DFT results

Compound, Space group, Case, Theory, Remark, Aluminum-27 nuclear quadrupole coupling eQV_zz/h [MHz], N↑ − N↓ in the atom's Voronoi cell [electrons]
α-Al2O3, -, "Sn incorporated on the Al sublattice, charge 0, spin 1/2, about C3 symmetry, nucleus: Al with 6 O at 1.82 to 1.99 Å, 3.19 Å from the atom with the most spin, mean of 3 alike", DD-PBE0 on HSE06 geometries, this charge is never the stable one, -3.62, 0.000
wurtzite AlN, P63mc, "interstitial H next to interstitial N, charge +1, spin 1/2, about C1 symmetry, nucleus: Al with 4 N at 1.84 to 1.93 Å, 2.73 Å from the atom with the most spin", PBEsol on HSE06 geometries, -, 14.3, 0.022